Simulation summary

Si_2Ge≡Ge• dangling bond with added Cl, near the SiO$_{2}$/relaxed Si$_{0.25}$Ge$_{0.75}$(001) interface, 0.9 Å into the Si0.25Ge0.75 from interface 1
functional: HISS
remark: one site in one model; the site was built around H, so may be tight; a lower structure may be missing; not checked against measurements
defect passivation energy with a reservoir of Cl$_{2}$ molecules and a mid-gap Fermi level in Si$_{0.25}$Ge$_{0.75}$ (negative for an exothermic reaction): -2.20 eV
reaction energy of passivation by HCl with 1/2 H$_{2}$ released (negative if exothermic), E$_{F}$ at mid-gap of Si$_{0.25}$Ge$_{0.75}$: -1.18 eV